formula, system, functional, result
gas-phase ligand exchange AlH(CH3)2 + Al(N(CH3)2)3 → AlH(N(CH3)2)(CH3) + Al(N(CH3)2)2(CH3), -, ωB97X-D3(BJ), "length of the new aluminum–nitrogen bond in the first reaction product 1.78 angstrom; Al-N Mayer BO (bond formed, product 1) 1.17; Hirshfeld charge of Al in the first product 0.53 e; Al-C bond length in the second product (bond formed by the reaction) 1.95 angstrom; BO_Mayer(Al–C) of the new bond in product 2 1.10; Hirshfeld charge on Al in the second product 0.57 e"
intermediate of the gas-phase ligand exchange Zr(N(CH3)2)4 + AlCl3 → Zr(N(CH3)2)3Cl + Al(N(CH3)2)Cl2, "singlet, with both the old and the new bonds, off the path", ωB97X-D3(BJ), d(Al–N) for the bond formed by the reaction 1.89 angstrom; Mayer bond index of the Al-N bond that the reaction creates 0.70